An In atom (bonded to 6 O; to 5 O without the defect; 3.05 Å from the defect) at an O vacancy holding one H (charge -1; as H on metal; the missing O was bonded to 3 In and 1 Zn; nearest metals In at 1.7 Å, Zn at 2.0 Å, Zn at 2.2 Å, Zn at 2.7 Å and Zn at 3.0 Å) in amorphous In-Zn mixed oxide with a molar In-to-Zn ratio of 1:3 was studied in HSE06 on r²SCAN geometries (remark: such values missed their lab check, which had only other elements; a learned potential made the glass; it may ionize in a larger cell; metals trap two of the electrons, and in HSE06 such forms are almost never as stable as charge +1), where its quadrupole coupling C_Q of ¹¹⁵In equals 283 MHz.

wurtzite AlN with 25% Zn and 25% Sn on the cation sublattice (unstressed single-domain crystal, disorder represented by a single Al24Zn12Sn12N48 quasirandom cell) was studied in HSE06 (remark: not checked against measurements), where its elastic constant C11 equals 309 GPa, its elastic constant C12 equals 122 GPa, its elastic constant C13 equals 98 GPa, its elastic constant C33 equals 317 GPa and its elastic constant C44 equals 85 GPa.

An O atom (bonded to 1 In and 3 Zn; 2.97 Å from the defect) at an O vacancy (charge 0; the missing O was bonded to 2 In and 2 Zn; nearest metals Zn at 1.7 Å, In at 1.8 Å, In at 2.5 Å, Zn at 2.6 Å and Zn at 3.5 Å) in amorphous In-Ga-Zn oxide (In:Ga:Zn = 1:1:2) was studied in r²SCAN (remark: such values missed their lab check; a learned potential made the glass), where its quadrupole coupling C_Q of ¹⁷O equals -3.36 MHz and its field-gradient asymmetry η equals 0.17.

The reaction O-H* + HfCl4 → O-HfCl3* + HCl at a full inhibitor layer of trimethoxy(propyl)silane (bound by Si(nPr)(OMe)3 + H* → SiC5H13O2* + CH4O; 2.3 per nm²), less one molecule per cell, on hydroxylated monoclinic ZrO2(-111), with 4.5 bridging OH per nm² (1.33 nm² cell, gas at 10 Pa) was studied in transition-state theory on HSE06-D3(BJ)//r²SCAN+rVV10 (remark: not checked against measurements; with estimated vibrations), where its Arrhenius activation energy of desorption of the gaseous product (250 °C) equals 0.43 eV and its log10 of the rate constant of desorption of the gaseous product in s⁻¹ (250 °C) equals 11.1.